## CoRu₂ (P3̄m1), (0001) face, 12.6 Å film
PBEsol+SOC results
vacuum work function: 5.35 eV